tungstenite (tungsten disulfide) (P6$_3$/mmc, hexagonal), C-H pair ($\mathrm{C_{S}}$–$\mathrm{H_{i}}$), 2H polytype, at the measured lattice, charge -1, atom: W with 1 C at 2.11 Å and 5 S at 2.40 to 2.41 Å, 2.1 Å from the defect by HSE06 ΔSCF on r²SCAN geometries (remark: such values missed their lab check, which had only other elements) => binding-energy shift of the W 4f photoemission peak from its position in the defect-free material -0.73 eV